DFT (PBEsol) predicts that titanium monoaluminide (TiAl) (space group Cmmm) (on the lattice of MoAl) (remark: without LO-TO splitting) has a top zone-centre optical mode of 382 cm⁻¹. rVV10 predicts that Si₄C₃Ge (space group P3m1) has a density of states N(E) averaged over approximately EF ± 0.2 eV of 0.206 states/eV per atom. Experimentally, ZnO (P63mc) has a band gap of 3.2 eV (300 K). HSE06@PBE gives wurtzite ZnO (space group P63mc) a theoretical direct gap Eg,dir of 2.525 eV. DFT-LDA predicts that Mn2FeCo (space group Pmmm) has a compression modulus of 255 GPa.